Simulation summary

Crystal  System  Theory  Remark  Result
H/Si(110) (H-capped everywhere but the reacting site)  band of the antisymmetric C-H stretch of CH3 bonded to Si (2 modes per cell) at the reacting site after the step SiH3CH3(g) → SiH3* + CH3* (at two bonded surface atoms (bare Si and bare Si)), in-plane cell area of 1.3 nm²  r2SCAN+rVV10  the product may have lower forms  intensity-weighted band center in the harmonic approximation 3116 cm-1; Morse estimate of the anharmonic vibrational wave number 2987 cm-1; harmonic wavenumber ν̃ of the deuterated analogue (D instead of H) 2305 cm-1
α-cristobalite SiO2(101) with 4.9 single silanols per nm²  band of the Mo-N stretch of N bonded to two C and Mo (3 modes per cell) at the reacting site after the step O-H* + Mo(NMe2)4 → O-Mo(NMe2)3* + HNMe2, 1.6 nm² cell  r2SCAN+rVV10  such values missed their lab check in r2SCAN+rVV10; the product may have lower forms; less sure, as it couples to atoms that were held  intensity-weighted band center in the harmonic approximation 549 cm-1; harmonic wavenumber ν̃ of the deuterated analogue (D instead of H) 488 cm-1
bare (110)-oriented Mo  band of the C-H stretch of CH bonded to two C and Mo (the higher in wavenumber of 2 such; 2 modes per cell) at the reacting site after the step aniline → NHPh* + H* (aniline dissociates at a bond to H), in-plane cell area of 1.1 nm²  rev-vdW-DF2  such values missed their lab check in r2SCAN+rVV10; the product may have lower forms  intensity-weighted band center in the harmonic approximation 3067 cm-1
β-Si3N4(0001) covered with NH2 (6.0 nm⁻²) and NH (6.0 nm⁻²)  band of the C-C stretch of CH3 bonded to C (mixed with the wag of CH2 bonded to C and Si; one mode per cell) at the reacting site after the step N-H* + Si(nPr)(OMe)3 → N-Si(nPr)(OMe)2* + MeOH, in-plane cell area of 1.5 nm²  DFT-PBEsol  such values missed their lab check in r2SCAN+rVV10; the product may have lower forms  harmonic vibrational frequency 1029 cm-1
hydroxylated α-Al2O3(0001), with 15.3 bridging OH per nm²  band of the O-H stretch of hydrogen-bonded OH bonded to two Al (one mode per cell) at the reacting site after the step O-H* + O-Hf(OH)3* → (O)2Hf(OH)2* + H2O (earlier: HfCl4 binds at O-H and loses Cl as HCl, then H2O replaces the grafted group's Cl with OH, releasing HCl (three times)), 1.4 nm² cell  r2SCAN+rVV10  such values missed their lab check in r2SCAN+rVV10; the product may have lower forms  harmonic vibrational frequency 3523 cm-1; harmonic wavenumber ν̃ of the deuterated analogue (D instead of H) 2565 cm-1
Ru(0001) with hcp-site O at one-quarter-monolayer coverage in a (2×2) arrangement  band of the bend of CH bonded to two C and Ru (mixed with the skeletal bend at CH bonded to two C and Ru; the 7th highest in wavenumber of 7 such; 10 modes per cell) at the reacting site after the step RuCp2 → Ru(C5H5)* + C5H5*, in-plane cell area of 1.0 nm²  DFT-PBEsol  such values missed their lab check in r2SCAN+rVV10; the product may have lower forms  intensity-weighted band center in the harmonic approximation 770 cm-1
hydroxylated m-HfO2(-111) (2.3 terminal OH and 2.3 μ-OH per nm²)  band of the bend of OH bonded to two Hf (the higher in wavenumber of 2 such; 2 modes per cell) at the reacting site before the step O-H* + SiCl4 → O-SiCl3* + HCl, in-plane cell area of 1.3 nm²  DFT-PBEsol  such values missed their lab check in r2SCAN+rVV10  intensity-weighted band center in the harmonic approximation 1139 cm-1
OH-functionalized 4H-SiC(0001) with one group per top-layer Si atom  band of the O-H stretch of hydrogen-bonded OH bonded to Si (the highest in wavenumber of 3 such; 3 modes per cell) at the reacting site after the step O-H* + HfCl4 → O-HfCl3* + HCl, in-plane cell area of 1.0 nm²  r2SCAN+rVV10  an idealized termination; the product may have lower forms  intensity-weighted band center in the harmonic approximation 3672 cm-1; harmonic wavenumber ν̃ of the deuterated analogue (D instead of H) 2673 cm-1